{"formula": "orthorhombic silicon carbodiimide nitride", "sg": "Aea2, #41", "case": "carbon-site iridium, with the pure elements as reservoirs", "xc": "rev-vdW-DF2 with HSE06 band edges", "remark": "not converged with the cell's size; not checked against measurements", "formation energy with the Fermi level at midgap [eV]": 4.43, "defect charge state q (E_F at midgap) [e]": -1}
{"formula": "ferroelectric strontium bismuth tantalum oxide", "case": "gold at an interstitial site, in the growth that favours it most, with chemical potentials relative to the elements of 0 eV for Au", "xc": "r2SCAN with HSE06 band edges", "remark": "a lower state may be missing; not checked against measurements", "formation energy with the Fermi level at midgap [eV]": 2.59}
{"formula": "cubic ordered In0.25Al0.75As", "sg": "P-43m, #215", "case": "aluminum-site iron, an ordered alloy, with the pure elements as reservoirs", "xc": "rev-vdW-DF2 with HSE06 band edges", "remark": "not checked against measurements", "formation energy with the Fermi level at midgap [eV]": 2.23, "defect charge state q (E_F at midgap) [e]": -1}
{"formula": "cubic ordered AlSb0.75As0.25", "sg": "P-43m, #215", "case": "antimony-site hydrogen, an ordered alloy, with the pure elements as reservoirs", "xc": "rev-vdW-DF2 with HSE06 band edges", "remark": "not checked against measurements", "formation energy with the Fermi level at midgap [eV]": 2.18, "defect charge state q (E_F at midgap) [e]": 0.00}
{"formula": "cubic ordered Ga0.25Al0.75P", "sg": "P-43m, #215", "case": "gallium-site rhodium, an ordered alloy, with the pure elements as reservoirs", "xc": "HSE06", "remark": "a hybrid suits this metal reservoir poorly; not checked against measurements", "formation energy with the Fermi level at midgap [eV]": 1.87, "defect charge state q (E_F at midgap) [e]": 0.00, "formation energy at the VBM for charge state +2 [eV]": 0.99, "formation energy at the VBM for charge state +1 [eV]": 1.11, "formation energy at the VBM for charge state 0 [eV]": 1.87, "formation energy at the VBM for charge state -1 [eV]": 3.05}
{"formula": "rhombohedral Bi3SbTe6", "sg": "R-3m, #166", "case": "tantalum at an interstitial site, an ordered alloy, with the pure elements as reservoirs", "xc": "HSE06", "remark": "a lower state may be missing; a hybrid suits this metal reservoir poorly; not checked against measurements", "formation energy with the Fermi level at midgap [eV]": 1.45, "defect charge state q (E_F at midgap) [e]": 3, "formation energy at the VBM for charge state +3 [eV]": 0.37, "formation energy at the VBM for charge state +2 [eV]": 0.80, "formation energy at the VBM for charge state +1 [eV]": 1.24}
{"formula": "cristobalite-like GeSe2", "sg": "I-42d", "case": "interstitial Ag, with the pure elements as reservoirs", "xc": "r2SCAN+rVV10 with HSE06 band edges", "remark": "a lower state may be missing; not checked against measurements", "formation energy with the Fermi level at midgap [eV]": 0.23, "defect charge state q (E_F at midgap) [e]": 1}
{"formula": "cubic ordered Ga0.75Al0.25P", "sg": "P-43m, #215", "case": "ruthenium at an interstitial site, an ordered alloy, with the pure elements as reservoirs", "xc": "HSE06", "remark": "a lower state may be missing; a hybrid suits this metal reservoir poorly; not checked against measurements", "formation energy with the Fermi level at midgap [eV]": 2.45, "defect charge state q (E_F at midgap) [e]": 0.00, "formation energy at the VBM for charge state +2 [eV]": 0.80, "formation energy at the VBM for charge state +1 [eV]": 1.37, "formation energy at the VBM for charge state 0 [eV]": 2.45, "formation energy at the VBM for charge state -1 [eV]": 4.46}
{"formula": "triclinic ordered GeSe0.75S0.25", "sg": "P-1, #2", "case": "germanium-site gold, an ordered alloy, on the 2i site with 1 S + 2 Se neighbours at a mean 2.53 Å, with the pure elements as reservoirs", "xc": "HSE06", "remark": "not checked against measurements", "formation energy with the Fermi level at midgap [eV]": 0.64, "defect charge state q (E_F at midgap) [e]": -1, "formation energy at the VBM for charge state 0 [eV]": 1.20, "formation energy at the VBM for charge state -1 [eV]": 1.37, "formation energy at the VBM for charge state -3 [eV]": 3.86}
{"formula": "InAlP2", "sg": "P-4m2", "case": "Re on In's site, with the pure elements as reservoirs", "xc": "HSE06", "remark": "a hybrid suits this metal reservoir poorly; not checked against measurements", "formation energy with the Fermi level at midgap [eV]": 2.60, "defect charge state q (E_F at midgap) [e]": 0.00, "formation energy at the VBM for charge state +2 [eV]": 1.69, "formation energy at the VBM for charge state +1 [eV]": 1.82, "formation energy at the VBM for charge state 0 [eV]": 2.60, "formation energy at the VBM for charge state -1 [eV]": 4.51}
{"formula": "cubic ordered Ga0.875Al0.125As", "sg": "F-43m, #216", "case": "gallium-site lanthanum, an ordered alloy, on the 4a site with 4 As neighbours at a mean 2.46 Å, with the pure elements as reservoirs", "xc": "r2SCAN with HSE06 band edges", "remark": "not converged with the cell's size; not checked against measurements", "formation energy with the Fermi level at midgap [eV]": 0.21, "defect charge state q (E_F at midgap) [e]": 0.00}
{"formula": "Zn4SeS3", "sg": "P-43m", "case": "interstitial H, an ordered alloy, with the pure elements as reservoirs", "xc": "rev-vdW-DF2 with HSE06 band edges", "remark": "a lower state may be missing; not checked against measurements", "formation energy with the Fermi level at midgap [eV]": 1.26, "defect charge state q (E_F at midgap) [e]": 1}